Computed values

GGA-PBEsol predicts that Au1 Li1 Rb2 Se2 (C2/m) has a calculated smallest direct gap of 1.858 eV. r²SCAN gives Hg1 Mg1 Se2 (Pmc21) (+3.6% biaxial strain in the (001) plane) a calculated smallest direct gap of 0.961 eV. mBJ predicts that Ba2 Hf1 O6 Zr1 (P4/mmm) (-0.8% biaxial strain in the (001) plane) has a calculated smallest direct gap of 4.508 eV. HSE06 predicts that Ge1 N2 Na2 (I4/mmm) (+0.75% biaxial strain in the (100) plane) has a calculated smallest direct gap of 1.608 eV, an energy relative to the unstrained cell of 0.705 meV/atom and a mean in-plane stress, positive in tension of 0.898 GPa. LDA gives Al3 As5 Ga2 (R3m) (at 4 GPa) a calculated smallest direct gap of 1.413 eV. r2SCAN+D3(BJ) predicts that HfSe3 (P21/m) (+2.25% shear strain between [100] and [010]) has a calculated smallest direct gap of 0.833 eV. HSE06 gives Al1 As4 In4 P1 (Imm2) a calculated smallest direct gap of 0.871 eV and a hole mass (harmonic mean over directions) of 0.134 m_e. r²SCAN predicts that Ge5 Si1 (P3m1) (+1.6% uniaxial strain along [0001]) has a calculated smallest direct gap of 0.573 eV. HSE12 predicts that Ge1 Si2 (P-3m1) has a calculated smallest direct gap of 2.191 eV. HSE06 gives F6 P1 Tl1 (R-3m) (-0.8% biaxial strain in the (0001) plane) a calculated smallest direct gap of 7.401 eV. HSE06 predicts that Cd4 Mg1 O5 (I-4) has a calculated smallest direct gap of 1.646 eV and a hole mass (harmonic mean over directions) of 0.712 m_e. HSE06 predicts that Rb2SrMgSb2 (P-4m2) (on the lattice of Rb2CaMgSb2) has a calculated smallest direct gap of 1.850 eV. HSE06 predicts that Bi4 Se1 Te5 (R-3m) has a calculated smallest direct gap of 0.713 eV. HSE06 gives Na2TlPO4 (I-42m) a calculated smallest direct gap of 4.745 eV. r2SCAN+D4 predicts that As1 Cl1 Se1 (P3m1) has a calculated smallest direct gap of 1.413 eV. r²SCAN predicts that Ga3PAs2 (I-4m2) (+2.4% biaxial strain in the (001) plane) has a calculated smallest direct gap of 0.991 eV.